1. ZrTiS2Se2 (P3m1), As_Se defect (next to 3 Ti), 25% As substitution: r²SCAN+rVV10 calculated gap between the highest occupied and lowest unoccupied levels 0.000 eV
2. tin platinum selenide (Sn2PtSe6) (P-3m1), Hf_Sn defect, substituted fraction x = 1/8: DFT (PBE) calculated gap between the highest occupied and lowest unoccupied levels 0.000 eV
3. zincblende cadmium selenide (F-43m), Mn_Cd defect, substituted fraction x = 1/16: DFT (PBE) calculated gap between the highest occupied and lowest unoccupied levels 0.595 eV
4. MgHgZn2S4 (P3m1), neutral Hg vacancy, 32-atom cell: DFT (PBE) calculated gap between the highest occupied and lowest unoccupied levels 0.000 eV
5. Si6Ge5Sn (P1), As substituting for Ge (next to 3 Ge and 1 Si), 1 in 10: DFT (PBE) calculated gap between the highest occupied and lowest unoccupied levels 0.000 eV
6. mercury zinc telluride (Hg3ZnTe4) (P-43m), Al_Hg defect, 16.7% Al substitution: SCAN calculated gap between the highest occupied and lowest unoccupied levels 0.000 eV
7. rutile tin dioxide (P42/mnm), neutral V_Sn defect, 24-atom supercell: HSE06 hybrid DFT calculated gap between the highest occupied and lowest unoccupied levels 0.000 eV, total spin moment per cell 4 Bohr magnetons, maximum site-projected spin moment 0.573 Bohr magnetons
8. indium gallium nitride (In3GaN4) (Pm), Pb_In defect (site 3 of 3), 16.7% Pb substitution: PW91 calculated gap between the highest occupied and lowest unoccupied levels 0.000 eV